Compound  Case  Method  Remark  Lowest harmonic frequency in the band [cm^-1]  Highest harmonic frequency in the band [cm^-1]
NH$_{2}$/NH-terminated β-Si$_{3}$N$_{4}$(0001) (6.0 NH$_{2}$ nm⁻², 6.0 NH nm⁻²)  band of the umbrella of CH3 bonded to N (mixed with the antisymmetric deformation of CH3 bonded to Si; 2 modes per cell) at the reacting site after the step N-H* + SiMe3(NMe2) → N-SiMe2(NMe2)* + CH4, cell area 1.5 nm²  r2SCAN+rVV10  such values missed their lab check in r2SCAN+rVV10; the product may have lower forms  1427  1452
α-cristobalite SiO2(101) with 4.9 NH2 per nm²  band of the scissor of CH2 bonded to C and N (mixed with the antisymmetric deformation of CH3 bonded to N; antisymmetric deformation of CH3 bonded to C; 2 modes per cell) at the reacting site after the step N-H* + Hf(NEtMe)4 → N-Hf(NEtMe)3* + HNEtMe, 1.6 nm² cell  r2SCAN+rVV10  such values missed their lab check in r2SCAN+rVV10; one of several forms of this termination; the product may have lower forms  1482  1512